Simulation summary

We ran one-shot HSE06 on r²SCAN+rVV10 orbitals and geometries on a free film of polar orthorhombic (Pmn21) HfO2 (with water at a chemical potential of -1.0 eV from a free molecule's energy at 0 K, from bulk and surface energies alone) (remark: the same calculation in r2SCAN+rVV10 missed its lab check; rough under about 2 nm) and found that its thickness below which it is more stable than the monoclinic (P21/c) phase (at that phase's density) is 0.51 nm.